Calculated properties

PtRhF6 (space group P-1) by DFT-r2SCAN -> TCW 52 K
TlSrFe2Cl8 (space group C2/m) by DFT-r2SCAN -> TCW 14 K
Sc2CoSi2 (space group Pbam) by DFT-r2SCAN -> TCW -106 K
C8H9BCuF6N4 (space group P4/nbm) by r2SCAN+rVV10 -> TCW -13 K
KCr(SeO4)2 (space group C2/m) by DFT-r2SCAN -> TCW -28 K
AgCoAsO4 (space group I-4) by r2SCAN+U -> TCW 2.5 K
HfTiCl6 (space group P-31c) by r2SCAN+U+rVV10 -> TCW -12 K
orthorhombic OsF6 by r2SCAN+rVV10 -> TCW 35 K; vs experiment: OsF6 (Im-3m): Curie-Weiss temperature = -66 K (magnetic susceptibility)
stannite-type Cu2CoSnS4 by DFT-r2SCAN -> TCW -124 K
CsMnF4·2H2O (space group C2/c) by r2SCAN+U -> TCW 0.15 K; vs experiment: CsMnF4(H2O)2 (phase not stated): Curie-Weiss temperature = -2.3 K (Curie-Weiss fit from 8 K to room temperature)
Cs2NaNiF6 (space group C2/m) by r2SCAN+U -> TCW -0.12 K
MgTi2VO6 (space group R3) by r2SCAN+U -> TCW -10 K